DFT results

[DFT (PBEsol)] ZrMoWN₃ (space group Imm2, No. 44): mass per unit volume = 10.35 g/cm³, mean NN distance = 1.999 angstrom, cell length a = 2.878 angstrom, cell parameter along the b axis = 3.925 angstrom, c = 11.73 angstrom, mean W-site bond distance (CN = 4) = 1.991 angstrom